Formula; Symmetry; System; experimental value; Method; Remark; Energy of formation [eV per atom]
HfO2; Pca21; -; HfO2 (phase not stated): formation enthalpy = -271.5 kcal/mol (298 K); r2SCAN meta-GGA; -; -3.91
rhombohedral LaAlO3; R-3c; -; formation enthalpy = -3588 kJ/mol for La2Al2O6 (298 K); r2SCAN meta-GGA; -; -3.69
La2OSb2Tl2; Imm2; -; -; MACE-MPA-0 (machine-learned potential); -; -1.20
lanthanum yttrium aluminum oxide LaYAl2O6; R32; -; -; DFT-LDA; doubtful: it includes the strain energy of another functional's geometry; -3.64
tin lead silicide Sn3Pb4Si3; Cm; -; -; DFT-LDA; doubtful: it includes the strain energy of another functional's geometry; 0.24
HfSnSe4; P-3m1; -; -; PBE+D3(BJ); -; -0.84
gallium aluminum nitride Ga5AlN6; Cm; -; -; PET-OMAD-S (machine-learned potential); -; -0.76
O8Si3Ti; C222; -; -; SevenNet-l3i5 (machine-learned potential); -; -2.61
magnesium cadmium calcium selenide MgCdCa8Se10; P3m1; -; -; MACE-MPA-0 (machine-learned potential); -; -1.69
strontium scandium niobium oxide Sr2ScNbO6; P4/mmm; -; -; DFT (PBE); -; -3.09
Cd4Se3Te3Zn2; P3m1; -; -; DFT-LDA; -; -0.33
Nb2O10SbV; Pm; -; -; WC; doubtful: it includes the strain energy of another functional's geometry; -2.20
yttrium indium aluminum nitride YInAlN3; P-3m1; P-3m1 configuration, 0% heteroatomic pairs; -; r2SCAN meta-GGA; -; -0.92
TiAgAl2 intermetallic; P3m1; -; -; SevenNet-l3i5 (machine-learned potential); -; -0.10
GeO2Sn; Pmm2; -; -; rev-vdW-DF2; -; -1.33
strontium zirconium tin oxide Sr3ZrSn2O9; Cmmm; -; -; MACE-MPA-0 (machine-learned potential); -; -2.68